{"formula": "atomic Cl adsorbed on amorphous Al2O3 with 7.2 F per nm²", "case": "coverage 0.90 per nm²", "xc": "r2SCAN+rVV10", "remark": "not checked against measurements; one small patch, and a learned potential made the glass; the surface is metastable, as it has a lower form; a bond of the surface opens", "adsorption energy E_ads (negative = exothermic) [eV]": -0.92, "adsorption energy per half Cl2 molecule consumed, free Cl2 as reference [eV]": 0.39}
{"formula": "AlMe3 adsorbed on bare bixbyite Y2O3(111)", "case": "coverage 0.52 per nm², intact", "xc": "rev-vdW-DF2//r2SCAN+rVV10", "remark": "not checked against measurements; counts from the monomer, though the vapour can be largely dimers", "adsorption energy E_ads (negative = exothermic) [eV]": -2.55}
{"formula": "HF adsorbate on a clean TaC(100) substrate", "case": "coverage 0.78 per nm², intact", "xc": "vdW-DF2", "remark": "the same calculation in r2SCAN+rVV10 missed its lab check; at best metastable, as a reacted form is lower in r2SCAN+rVV10", "adsorption energy E_ads (negative = exothermic) [eV]": -0.33}
{"formula": "CpH adsorbed on Si-terminated IrSi(011) (axes b < a < c)", "xc": "RPBE//rev-vdW-DF2", "remark": "the same calculation in rev-vdW-DF2 missed its lab check", "E_ads (negative if bound) [eV]": -0.68, "ΔE_form (ref. CH4(g) and H2(g)) [eV]": 5.82}
{"formula": "EtCOOH adsorbed on bare CoSi2(111), ending in a Si-Co-Si trilayer", "case": "coverage 0.91 per nm², intact", "xc": "vdW-DF2", "remark": "not checked against measurements; at best metastable, as a reacted form is lower in r2SCAN+rVV10", "adsorption energy E_ads (negative = exothermic) [eV]": -0.40}
{"formula": "acetic acid adsorbed on hydroxylated monoclinic HfO2(-111), with 2.3 terminal OH and 2.3 bridging OH per nm²", "case": "coverage 0.76 per nm², intact", "xc": "r2SCAN+rVV10", "remark": "not checked against measurements; at best metastable, as a reacted form is lower in r2SCAN+rVV10", "adsorption energy E_ads (negative = exothermic) [eV]": -1.68}
{"formula": "B2H6 adsorbed on Si(100)-(2×1), with one OH and one H on each dimer, and every OH on the same side of the row", "case": "coverage 0.85 per nm², intact", "xc": "ωB97M-V//r2SCAN+rVV10", "remark": "not checked against measurements", "adsorption energy E_ads (negative = exothermic) [eV]": -0.28}
{"formula": "(2,4-dimethylpentadienyl)(ethylcyclopentadienyl)ruthenium adsorbed on bare monoclinic WO3(001)", "case": "coverage 0.92 per nm², intact", "xc": "r2SCAN+rVV10", "remark": "not checked against measurements; the gap nearly closes, so it's sensitive to the cell and method", "adsorption energy E_ads (negative = exothermic) [eV]": -1.49}